{"formula": "Ag9Cu3Sn4", "sg": "Pm", "case": "V_Ag⁰ defect (site 2 of 9), 32-atom cell", "xc": "DFT-PBEsol", "remark": "doubtful: the k-mesh, or the interpolation on it, may be too coarse", "D(E) averaged from about 0.4 eV below to about 0.4 eV above EF [states/eV per atom]": 0.300}
{"formula": "AuCuSn2", "sg": "R-3", "xc": "DFT-PBEsol", "D(E) averaged from about 0.4 eV below to about 0.4 eV above EF [states/eV per atom]": 0.347}